Computed values

HISS predicts that a dangling bond of Si3≡C• type near the SiO2/4H-SiC(1-100) interface (0.2 Å into the 4H-SiC from interface 1, total charge 0, reaction: C• + H2 → C-H + H) (remark: one path at one site in one model; the same calculation in HSE06 missed its lab check) has an energy of the initial state relative to the neutral dangling bond alone and H2 in the gas of 0.02 eV, an energy of the transition state relative to the neutral dangling bond alone and H2 in the gas of 0.60 eV, an energy of the final state relative to the neutral dangling bond alone and H2 in the gas of 0.01 eV and a reaction energy from separated reactants to separated products of 0.00 eV.
DFT-r2SCAN predicts that a dangling bond of N3≡Si• type near the Si3N4 interface with both polar faces of GaN (1.0 Å into the amorphous Si3N4 from interface 2, the N face, (000-1), of GaN against Si3N4, total charge 0, reaction: Si• + H2 → Si-H + H) (remark: one path at one site in one model; not checked against measurements) has an energy of the initial state relative to the neutral dangling bond alone and H2 in the gas of 0.12 eV, an energy of the transition state relative to the neutral dangling bond alone and H2 in the gas of 0.68 eV and a reaction energy from separated reactants to separated products of 0.70 eV.